Simulation summary

crystal  space group  case  functional  remark  result
an isolated pair of neutral C and Y atoms  -  lowest electronic state found, classical scattering by the repulsive part of the potential, C striking Y at rest, by laboratory energy  scalar-relativistic r2SCAN  not checked against measurements  nuclear contribution to the stopping cross section at 114 eV 59.1 eV Å²; nuclear contribution to the stopping cross section at 341 eV 103 eV Å²; nuclear contribution to the stopping cross section at 1135 eV 158 eV Å²; nuclear contribution to the stopping cross section at 3405 eV 204 eV Å²
2H-WS2  P6_3/mmc, no. 194  Sn dopant on a W site  r2SCAN+rVV10 with HSE06 band edges  -  E_ZPL (hole capture, initial charge -2) 1.07 eV; d_FC (hole capture, initial charge state -2) 0.04 eV; PL FWHM (300 K, hole capture, initial charge -2) 0.11 eV
bare Mo(110)  -  N atom (in C2H6N; bonded to 2 C, and to 2 Mo of the surface) of reacted Ta(NMe2)5 (split into C8H24N4Ta (on Mo) and C2H6N (on Mo)), coverage 0.89 per nm²  r2SCAN on r2SCAN+rVV10 geometries  other products may be lower  ground-state QTAIM charge of N -1.22 e; net Bader charge of the core-ionized nitrogen atom, core-hole charge included -1.20 e; ΔN_Bader of the adsorbate (core-hole state minus ground state, overestimates charge transfer) 0.65
single fluorine solute atom on a substitutional site 4.6 Å below the (10-10) surface of ruthenium  -  -  RPBE on rescaled rev-vdW-DF2 geometries  the same calculation in rev-vdW-DF2 missed its lab check on pure metals  incorporation energy of F in place of Ru (F supplied by gaseous HF minus ½ H2, displaced atom going to crystalline Ru) 4.64 eV
an adlayer of acac on Si-terminated IrSi(011) (axes b < a < c)  -  1.57 nm² cell, acac: acetylacetonate  RPBE//rev-vdW-DF2  not checked against measurements  E_f/adsorbate (mean) at 0.6 per nm², gas references CH4, H2O and H2 5.89 eV; E_f/adsorbate (mean) at 1.3 per nm², gas references CH4, H2O and H2 5.86 eV; E_f/adsorbate (mean) at 1.9 per nm², gas references CH4, H2O and H2 5.71 eV; E_f/adsorbate (mean) at 2.5 per nm², gas references CH4, H2O and H2 5.66 eV; E_f/adsorbate (mean) at 3.2 per nm², gas references CH4, H2O and H2 6.21 eV; E_f/adsorbate (mean) at 5.1 per nm², gas references CH4, H2O and H2 7.00 eV
bixbyite In2O3  -  complex of a Mo dopant on an In site and a C dopant on an O site, charge +3, C1 symmetry, local vibrational mode: the highest of 2, an asymmetric O-C-Mo stretch  r2SCAN meta-GGA  its lab check passed, but had no case like this  Δω_harm (¹²C→¹³C at defect C) -36.8 cm^-1; Δω_harm (¹⁶O → ¹⁸O at an O site 1.33 Å from the defect C) -17.6 cm^-1
PtAl2  Fm-3m  O trapped at a vacancy of Pt, O next to 3 Al  r2SCAN+rVV10 on rescaled r2SCAN geometries  not checked against measurements; a lower, broken-up form of the interstitial isn't counted  interstitial O–vacancy binding energy without zero-point correction (positive = attractive) 2.44 eV; E_b(O–vacancy) for interstitial O (positive = bound, incl. r²SCAN ZPE) 2.45 eV
clean Ge0.875Sn0.125(001)-(2×1) strained to Ge (−1.9%)  -  reaction SiH4(g) → SiH3* + H* (dissociative adsorption) at the two atoms of one dimer (bare Ge and bare Ge), surface supercell of 2.56 nm²  transition-state theory on RPBE//r2SCAN+rVV10  r2SCAN+rVV10 missed its lab check on barriers; one random arrangement of the alloy  decadic logarithm of the rate per available site in 1/s, from the gas phase over the barrier, at 1 Torr and 300 °C -4.3; decadic logarithm of the rate per available site in 1/s, from the gas phase over the barrier, at 1 Torr and 400 °C -3.2; decadic logarithm of the rate per available site in 1/s, from the gas phase over the barrier, at 1 Torr and 500 °C -2.3
thermal ALD of CoAl on Al/Co-terminated CoAl(110) from Co(iPr-amd)2, then AlH3(N(CH3)3)  -  doses: 10 Pa for 2 s then 100 Pa for 10 s, with 5 s purges, iPr-amd: N,N'-diisopropylacetamidinate  a mean-field microkinetic model on optB88-vdW//rev-vdW-DF2 (worse than guessing on published processes)  this model missed its lab check; the precursor already loosens a ligand as it lands; the model has no sink for the precursor's carbon, so any that stays limits growth; the cycles deposit an excess of the co-reactant's metal, with solid AlN favoured; the co-reactant alone keeps depositing its own metal  net Al loading per cycle at T = 400 °C 1.1e+07 atoms/nm²; net Co loading per cycle at T = 400 °C 0.11 atoms/nm²
gas-phase dissociative electron attachment e⁻ + MoCl2(NCMe)2 → MoCl(NCMe)2⁻ (rearranged) + Cl  -  NCMe: acetonitrile  ωB97M-V//ωB97X-D3(BJ)  not checked against measurements; spin-contaminated  0 K thermochemical limit for the reaction 2.76 eV
LiNbO3-type LiTaO3  -  Si dopant on a Li site  r2SCAN with HSE06 band edges  a further charge may be stable  q_max (stable charge states) 3 e; minimum stable charge state 2 e
bilayer of α-In2Se3 (fourfold side down) on α-In2Se3 (fourfold side up) with its upper layer shifted 1/6 of the cell's long diagonal from AcBbA AbBcA stacking  -  at +2% biaxial strain, sites lettered from the bottom, anions in capitals, AcBbA BcCaB is at 1/3  r2SCAN+rVV10  not checked against measurements; a layer's own planes slip at some shifts, so it may keep its form only by symmetry  relative energy (AcBbA BcCaB stacking taken as zero) 58.13 meV per unit cell; interlayer gap Δz between the interfacial atomic planes 3.393 Å; out-of-plane potential difference (top minus bottom, in vacuum) -11.8 mV
first transition state in the aqueous cleavage of the Si-O bond of SiH(OH)2-OSiH3 (a cluster model of hydrogen silsesquioxane) by acid hydrolysis with H3O⁺  -  3 further explicit waters, etchant at 1 mol/L, associative path; at this point: Si-O forms and H transfer  B3LYP-D4/C-PCM  -  Si-O bond distance (bond to the leaving group) 1.807 Å; imaginary-mode frequency ν_i (magnitude) 304 cm^-1; length of the partially formed Si-O bond 1.988 Å; ∠(forming bond, bond to LG) 175 degrees
a-Si3N4 with 4.3 NH2/nm² and 4.3 NH/nm²  -  reaction N-H* + HfCl4 → N-HfCl3* + HCl at a full inhibitor layer of benzotriazole (bound by benzotriazole + NH2* → C6H4N3* + NH3; 3.4 per nm²), supercell area of 1.16 nm²  rev-vdW-DF2//r2SCAN+rVV10  not checked against measurements; from a constrained structure, not a true saddle; its edge-sharing tetrahedra may be unusually reactive; one patch of a glass that a learned potential made; the slab has a lower form  transition-state level, with the zero of energy at the separated reactants 1.50 eV; activation energy E_a referenced to the adsorbed state 2.02 eV; shift of the transition-state energy by the inhibitor, inhibited less uninhibited surface, each at its best site 2.57 eV
the gas-phase dissociation YCl2(NEtMe) → YCl(NEtMe) + Cl  -  -  ωB97M-V//ωB97X-D3(BJ)  not checked against measurements  BDE at 0 K 5.43 eV
wurtzite-type AlN with indium substituted on 33.3% of the cation sites  -  (0001)-oriented film at -1% biaxial strain, single Al32In16N48 special quasirandom structure, monodomain  r2SCAN meta-GGA  the same calculation in r2SCAN+rVV10 missed its lab check  d33,f along the film normal 3.11 pm/V
amorphous InGaZnO_x (In/Ga/Zn molar ratio 2/2/1)  -  Ga atom (bonded to 4 O; 3.28 Å from the defect) at interstitial H (charge +1; as a hydroxyl; nearest metals Ga at 2.2 Å, Ga at 2.5 Å, Ga at 2.7 Å, In at 2.8 Å and Ga at 3.3 Å)  r2SCAN meta-GGA  not checked against measurements; a learned potential made the glass; without the cell's charged background, about 0.2 eV higher per unit of positive charge; with the core hole its sign may differ  initial-state contribution to the Ga 1s binding energy shift from the average over Ga atoms in the defect-free film 0.14 eV; defect-induced initial-state shift in the Ga 1s binding energy of the same atom 0.03 eV
SiO2/strained-Si0.75Ge0.25(110) (in-plane lattice constant of Si)  -  Si atom (bonded to 1 H at 1.48 Å, 2 Si at 2.34 Å and 1 Ge at 2.35 Å; 0.9 Å into the Si0.75Ge0.25 from the interface) in a stack  HSE06 hybrid DFT  one small model of the interface  ground-state IAO charge of Si 0.00 e
ordered Mg0.75Cd0.25Te  P-43m, no. 215  Sr dopant on a Cd site, alloy with ordered site occupancies  DD-RSH-CAM  this charge state isn't settled  nearest-neighbour Sr–Te distance, charge state +1 3.13 Å; off-centre displacement of the Sr atom at charge +1 0.43 Å; nearest-neighbour Sr–Te distance, charge state 0 3.11 Å; off-centre displacement of the Sr atom at charge 0 0.01 Å
AlEt3 adsorbed on Si0.5Ge0.5(100)-(2×1), with one H on each dimer atom  -  coverage 0.82 × 10¹⁴ cm⁻², molecular state  HSE06-D3//r2SCAN+rVV10  not checked against measurements; one random arrangement of the alloy; counts from the monomer, though the vapour can be largely dimers; at best metastable, as a reacted form is lower in r2SCAN+rVV10  adsorption energy (negative if bound) -0.89 eV
HCN* → CN* + H* on the Si-terminated tetragonal MoSi2(112) surface  -  -  optB88-vdW//rev-vdW-DF2  the same calculation in rev-vdW-DF2 missed its lab check; the surface itself rearranges  barrier height from the adsorbed reactant to the transition state 1.35 eV
CoSi2  Fm-3m, no. 225  freestanding (111) thin film (t = 1.23 nm), atomic layers: 12, termination: Si on Co (both surfaces), as-cut outer layer spacing: 0.77 Å, adsorbate: O (ordered, top surface), coverage: 8.2 atoms/nm², temperature: 300 K, current direction: [10-1]  PBEsol on rescaled r2SCAN geometries  not checked against measurements  ballistic conductance per unit width G/W 12.9 G₀/nm; area-normalized ballistic conductance 0.815 ×10¹⁵ S/m²; ballistic conductance per unit area relative to bulk 1.01; CRTA conductivity divided by the bulk value at identical τ 0.726; ballistic conductance ratio G/G_clean (same crystallographic direction) 0.954
dissociation of CFCl2I into CFClI and Cl in the gas phase  -  -  B2GP-PLYP-D3(BJ)//ωB97X-D3(BJ)  not checked against measurements  BDE at 0 K 3.06 eV
an isolated pair of neutral Cr and Sr atoms  -  lowest electronic state found, head-on collision, by centre-of-mass energy  scalar-relativistic ωB97M-V  not checked against measurements  r_min at 1 eV 2.341 Å; r_min at 3 eV 2.012 Å; r_min at 10 eV 1.599 Å; r_min at 30 eV 1.320 Å; r_min at 100 eV 1.041 Å; r_min at 300 eV 0.807 Å